formula & system & functional & boron–chlorine distance for the bond that the reaction cleaves [Å] & Mayer bond order (MBO) of the B–Cl bond cleaved during the reaction & distance between the B and Ge atoms that become bonded in the reaction [Å] & Mayer bond index of the B-Ge bond that the reaction creates & distance between the Ge and Cl atoms that become bonded in the reaction [Å] & Mayer bond index of the Ge-Cl bond that the reaction creates \\
\hline
intermediate complex on the reactant side of the transition state for the gas-phase insertion BCl3 + GeH2 → BCl2GeH2Cl & singlet & ωB97X-D3(BJ) & 1.94 & 0.84 & 2.56 & 0.19 & 2.38 & 0.56 \\